formula  system  functional  remark  result
the asymmetric 48.2° grain boundary (5 -7 1)/(-1 -1 1) (Σ15) in fcc Ir  -  PBEsol + SOC + Landauer transport  the same calculation in r2SCAN missed its lab check  RA 0.621 fΩ m²; average reflection probability R for electrons incident from the (5 -7 1) grain 55.3 %; average reflection probability R for electrons incident from the (-1 -1 1) grain 52.2 %; Landauer–Büttiker conductance per unit area 0.8659 ×10¹⁵ S/m²
the Σ13 (510)[001] symmetric tilt grain boundary in bcc Ta  -  PBEsol + Landauer transport  the same calculation in r2SCAN missed its lab check  RA 0.483 fΩ m²; mean electron reflection probability 46.7 %; Landauer–Büttiker conductance per unit area 0.9672 ×10¹⁵ S/m²
Σ5 (310)[001] symmetric tilt grain boundary in bcc W  -  PBEsol + SOC + Landauer transport  the same calculation in r2SCAN missed its lab check; may not be converged  RA 1.23 fΩ m²; mean electron reflection probability 49.9 %; Landauer–Büttiker conductance per unit area 0.4045 ×10¹⁵ S/m²
Σ67 (337)[1-10] symmetric tilt grain boundary in fcc Cu  -  PBEsol + Landauer transport  the same calculation in r2SCAN missed its lab check; a lower structure may exist; may depend on the cell's size; the boundary changed form in its last relaxation  RA 0.0922 fΩ m²; mean electron reflection probability 9.47 %; Landauer–Büttiker conductance per unit area 1.026 ×10¹⁵ S/m²
fcc-Ag(111)/hcp-Ru(0001) heterointerface  listed from the bottom up, matched at 12:13 surface cells, strained by up to 1.6%, each crystal's close-packed rows turned from the last one's by 16°  LAK + Landauer transport  the same calculation in r2SCAN missed its lab check; an idealized interface  RA 1.90 fΩ m²; mean probability of electron backscattering into the lower Ag for incidence from that side 58.3 %; mean electron reflectance for downward incidence from the upper Ru 78.5 %; Landauer–Büttiker conductance per unit area 0.3603 ×10¹⁵ S/m²
Σ65 (970)[001] symmetric tilt grain boundary in bcc Mo  -  LAK + Landauer transport  the same calculation in r2SCAN missed its lab check  RA 0.602 fΩ m²; mean electron reflection probability 40.6 %; Landauer–Büttiker conductance per unit area 0.6738 ×10¹⁵ S/m²
Σ13 (320)[001] symmetric tilt grain boundary in CsCl-type IrAl  -  r²SCAN + Landauer transport  this method missed its lab check on pure metals' clean boundaries; may not be converged  RA 7.47 fΩ m²; mean electron reflection probability 69.9 %; Landauer–Büttiker conductance per unit area 0.09358 ×10¹⁵ S/m²
the fcc Rh(111) / 4 atomic planes of fcc Al(111) / fcc Rh(111) junction  listed from the bottom up, strained by up to 3.2%, close-packed rows parallel, the two leads aligned  r²SCAN + Landauer transport  this method missed its lab check on sharp joins of pure metals; an idealized interface; it has moments that may be an artifact  RA 0.937 fΩ m²; mean electron reflection probability 67.2 %; Landauer–Büttiker conductance per unit area 0.7169 ×10¹⁵ S/m²